DFT results

Formula, Symmetry, Case, Method, Remark, Result, lab value
monoclinic barium magnesium disilicate, -, -, r2SCAN meta-GGA, -, theoretical largest spacing between adjacent energy levels near the Fermi level 5.231 eV; theoretical energy of the lowest unoccupied state relative to the highest occupied state 5.231 eV, "Ba2MgSi2O7 (phase not stated): band gap 7.44 eV (approximate, host of Eu-doped phosphor, photoluminescence excitation)"
RbLiPbCl6, P312, "neutral Kr interstitial, 27-atom cell, from the pure elements", r2SCAN meta-GGA, -, formation enthalpy 0.53 eV, -
CuCoNiS4, Imma, "neutral S vacancy (next to 2 Co, 1 Cu and 1 Ni), 28-atom cell, from the pure elements", HSE06 hybrid DFT, doubtful: it includes the strain energy of another functional's geometry, formation enthalpy 1.82 eV, -
Sn3Ge2Si, #8, -, HSE06 hybrid DFT, -, theoretical E_g 0.40 eV, -
La2YLuO4Te2, #38, -, r2SCAN+rVV10, -, orientationally averaged effective hole mass (harmonic average) 0.499 m_e; mixing enthalpy with respect to I4mm LaYO2Te and I4mm LaLuO2Te -0.072 meV/atom, -
Ga3Al5P7As, #160, "B_Ga (site 1 of 3), 1 of 9 replaced", r2SCAN meta-GGA, -, lattice parameter a 3.858 Å; unit-cell edge length c 75.69 Å; ⟨d⟩ from the doped site to its 4 NNs 2.080 Å; relative variation of the volume per atom -1.962 %, -
TiNiSi2, -, "thin film exposing the (100) face, slab thickness of about 11 Å, indexed in the ordered cell, Ti atoms nearest the surface replaced with Ta", TM, -, vacuum work function 4.64 eV, -
SrWF5, #15, "Mo_W, 1 of 4 replaced", r2SCAN meta-GGA, "doubtful: the cells may be in different spin or electronic states, so their differences needn't come from the stated change", theoretical largest spacing between adjacent energy levels near the Fermi level 1.504 eV, -
Ir2Ni8Zn, #12, "(001) face, 10.9 Å thick film", BEEF-vdW, -, DOS within ~0.2 eV of E_F 1.274 states/eV per atom; DOS spin polarization near E_F -40.10 %; highest spin magnetic moment among all atomic sites 1.066 μ_B, -
FeCo3, #166, "(11-20) face, 3.7 Å thick film", r2SCAN meta-GGA, -, theoretical E_g 0.00 eV, -
KNa2LaCl6, R3, "Pb substituting for Na (site 1 of 2), 1 in 6", TASK, -, total magnetic moment per cell 1 μ_B; highest spin magnetic moment among all atomic sites 0.328 μ_B, -
AgAlSe2 (silver aluminum diselenide), #166, "(10-10) face, 6.4 Å thick film", TASK, -, VBM depth below vacuum 4.78 eV, -
RbAg2Cl3, Immm, "(100) surface, 8.5 Å film", HSEsol, -, VBM depth below vacuum 6.30 eV, -
Sn6Ge3Si5, #8, "Al_Sn (site 3 of 6), 1 of 18 replaced", r2SCAN+D3(BJ)-ATM, -, substitutional energy -0.04 eV, -
VNbMo2O10, #99, "Va_Mo^×, vs. pure elements, 28 atoms/cell", DFT (PBEsol), -, formation enthalpy 8.22 eV, -
Na3Ba2SrAsSb2, #38, -, WC, -, electron effective mass m* 0.15 m_e, -
GeO (germanium(II) oxide), -, freestanding sheet, HSE06 hybrid DFT, -, theoretical largest spacing between adjacent energy levels near the Fermi level 3.695 eV; theoretical energy of the lowest unoccupied state relative to the highest occupied state 3.695 eV, -
orthorhombic tungsten monoboride, -, "Ti_W, 1 of 14 replaced", DFT (PBEsol), -, DOS within ~0.4 eV of E_F 0.368 states/eV per atom, -
Sc5Co2Ag, #69, "Ag_Co^×, vs. pure elements, 32 atoms/cell", r2SCAN meta-GGA, -, formation enthalpy 0.27 eV, -
mullite-type Bi2Fe4O9, -, "N_O (site 3 of 4), 1 of 18 replaced", vdW-DF2, "not the ground state; doubtful: the moment doesn't fit the electron count, so bands are partly filled on this k-mesh", total magnetic moment per cell 22.03 μ_B; highest spin magnetic moment among all atomic sites 3.695 μ_B, -
Pd7WAl16, #123, distant dopant pair, r2SCAN meta-GGA, -, DOS within ~0.4 eV of E_F 0.389 states/eV per atom; defect pairing energy (negative when pairing is favourable) -0.168 eV, -
Sr2Mn2SnO8, #12, "(110) face, 5.2 Å thick film", HSE06 hybrid DFT, -, average nearest-neighbor distance ⟨d_NN⟩ 1.912 Å; vertical distance between the film's topmost and bottommost nuclei 3.679 Å; shortest nearest-neighbor distance 1.684 Å, -
Zr2TiC3, I4/mmm, "V substituting for Ti, 1 in 5", SG4, -, substitutional energy 1.18 eV, -
Ti2In5, #127, "(100) face, 9.9 Å thick film", HSE06 hybrid DFT, -, DOS within ~0.2 eV of E_F 0.586 states/eV per atom, -
CaLaAuZn, F-43m, "(110) surface, 5.2 Å film", HSE06 hybrid DFT, doubtful: it includes the strain energy of another functional's geometry, surface formation energy 0.75 J/m², -
Y5Rh2Au, #69, "v_Rh^×, periodic cell with 32 atoms", DFT (PBEsol), -, DOS within ~0.4 eV of E_F 0.972 states/eV per atom, -
RhCoZnAl, #216, "(110) face, 6.2 Å thick film", DFT (PBEsol), -, net magnetic moment μ 0.17 Bohr magnetons per atom, -
Co3Zn, #187, -, DFT (PBEsol), -, K_0 194 GPa, -
BaSrCa2Zr2Ti2O12, #160, -, r2SCAN meta-GGA, -, formation energy from the elements -3.49 eV per atom, -
wurtzite-stannite Cu2HgSiS4, -, "As_Cu, 1 of 8 replaced", DD-RSH-CAM+SOC, -, theoretical largest spacing between adjacent energy levels near the Fermi level 1.703 eV; theoretical energy of the lowest unoccupied state relative to the highest occupied state 1.703 eV, -
TiWN2, #156, "v_Ti^× (site 2 of 2), periodic cell with 32 atoms", r2SCAN meta-GGA, -, DOS within ~0.4 eV of E_F 0.469 states/eV per atom, -
K2CdCl4, #12, "(100) face, 22.9 Å thick film", r2SCAN+D3(BJ), -, CBM depth below vacuum 2.01 eV, -